First-principles data

[r²SCAN+rVV10] Fe2ZrS7 (space group Pmn21): formation energy = -0.85 eV per atom
[r2SCAN meta-GGA] YPd4Ga3 (space group R3), (11-23) surface: surface energy = 1.14 J/m²
[r2SCAN meta-GGA] NbLa2O4 (space group No. 166): volume = 16.1 Å³ per atom
[r2SCAN meta-GGA] PtZnBaTe3 (space group No. 129): volume = 31.4 Å³ per atom
[r²SCAN+rVV10] Ir2ZnS5 (space group No. 12): density = 7.34 g/cm³, cohesive energy = 4.56 eV/atom
[r²SCAN+U] MoLa3O6 (space group No. 148): shear modulus = 39 GPa, Young's modulus = 105 GPa
[r2SCAN meta-GGA] AuGaSe2 (space group C2): density = 7.29 g/cm³, energy above competing phases = 72 meV/atom, cohesive energy = 3.23 eV/atom
[BEEF-vdW] Al4Ge3 (space group No. 20), compare: elements: formation energy in BEEF-vdW = 0.083 eV per atom, spread of the formation energy over BEEF-vdW's ensemble = 0.150 eV per atom
[r²SCAN+rVV10] Ru3AlSb4 (space group P-4n2): net magnetic moment = 0.00 μB per atom
[r²SCAN+U+rVV10] Sn3VO5 (space group P21/c): largest atomic moment = 1.49 μB, magnetisation = 0.00 T, lead of parallel spins over the best other order = -9 meV per magnetic atom
[r2SCAN meta-GGA] NbMg3O5 (space group No. 1): density = 4.38 g/cm³, energy above competing phases = 45 meV/atom, cohesive energy = 5.76 eV/atom
[r²SCAN+U] TaV2O6 (space group Pc): density = 6.57 g/cm³, energy above competing phases = 6 meV/atom